Within SevenNet-l3i5 (machine-learned potential), Mg2PbO4 (space group Fd-3m) is found to have a ΔEf of -1.89 eV atom⁻¹.
ordered W0.5Mo0.5S1.5Se0.5 (space group Pm) was studied in SevenNet-l3i5 (machine-learned potential) (remark: doubtful: it includes the strain energy of another functional's geometry), where its ΔEf equals -0.77 eV atom⁻¹.
Within LDA, wurtzite MgO (space group P63mc) (remark: doubtful: it includes the strain energy of another functional's geometry) is found to have a ΔEf of -2.95 eV atom⁻¹. As measured, MgO (NaCl type, Fm-3m) has a formation enthalpy of -601.7 kJ/mol (298 K).
Within PET-OMat-S (machine-learned potential), Mg2Y4Ni2CuAg (space group Amm2) is found to have a ΔEf of -0.35 eV atom⁻¹.
YScB4 (space group Immm) was studied in PBEsol, where its ΔEf equals -0.72 eV atom⁻¹.
Within SevenNet-l3i5 (machine-learned potential), K2AgAs (space group Cmcm) is found to have a ΔEf of -0.43 eV atom⁻¹.
Ru2Co5Ge2Si2 (space group P3m1) was studied in optB86b-vdW (remark: doubtful: it includes the strain energy of another functional's geometry), where its ΔEf equals -0.17 eV atom⁻¹.
Within LDA, TiGeSi2N4O2 (space group P1) (remark: doubtful: it includes the strain energy of another functional's geometry) is found to have a ΔEf of -1.62 eV atom⁻¹.